Calculated properties

crystal	space group	theory	result
Zn3InBi3	P3	r2SCAN+rVV10	ρ 8.30 g/cc; energy relative to competing phases 21 meV atom⁻¹; energy of cohesion 2.18 eV atom⁻¹; total DOS at the Fermi energy 0.16 per eV per atom
SrMn(CO3)2	R-3c, No. 167	r2SCAN+U	ρ 3.58 g/cc; energy relative to competing phases 21 meV atom⁻¹
CaNiIn2O5	Pbam	r2SCAN+U	ρ 6.30 g/cc; energy relative to competing phases 33 meV atom⁻¹
CoHf2O5	P21/m, No. 11	r2SCAN+U	ρ 8.94 g/cc; energy relative to competing phases 28 meV atom⁻¹